Simulation summary

crystal & symmetry & system & functional & remark & energy relative to the Pm order with 40% unlike pairs [meV/atom] \\
\hline
Pb3SnSeSTe2 & Pm & Pm order with 20% unlike pairs & WC & doubtful: it includes the strain energy of another functional's geometry & -4.447 \\